Computed values

When the initial uptake of tetrakis(dimethylamido)hafnium after the inhibitor pyrrole (100 Pa; a full layer wherever it stays) on bare tungsten(110) versus amorphous HfO2, OH coverage 6.7 nm⁻² (precursor partial pressure 10 Pa) is calculated with transition-state theory on r2SCAN+rVV10 (no better than guessing on published processes) (remark: this method missed its lab check on sticking probabilities; first steps on ideal surfaces, not a film's selectivity; one patch of a glass that a learned potential made; this approach missed its lab check on selectivity; uptake on HfO2 is rough; uptake on W(110) is rough), the lg of the substrate-to-substrate uptake rate ratio, W(110) divided by HfO2, T = 150 °C is -11.0.